amorphous InZnO_x (In/Zn = 1/5), Zn atom (neighbours O at 1.88, 2.03 and 2.20 Å; H at 1.56 Å; nearest metal Zn at 2.59 Å; 1.56 Å from the defect) at an O vacancy holding one H (charge -1; as H on metal; the missing O was bonded to 1 In and 3 Zn; nearest metals Zn at 1.6 Å, Zn at 1.9 Å, In at 2.1 Å, Zn at 2.5 Å and Zn at 3.1 Å) by HSE06 ΔSCF on r2SCAN geometries (remark: not checked against measurements; a learned potential made the glass; it may ionize in a larger cell; metals trap two of the electrons, and in HSE06 such forms are almost never as stable as charge +1; without the cell's charged background, about 0.2 eV higher per unit of positive charge) -> Zn 2p core-level shift (CLS) from the mean Zn binding energy in the pristine film 0.22 eV